First-principles data

rubidium dichloroiodide in R-3m by DFT-PBEsol → elastic-constant Debye temperature TD 121.3 K
InSb2O4Br in P4/mmm by r²SCANh → theoretical band gap 1.93 eV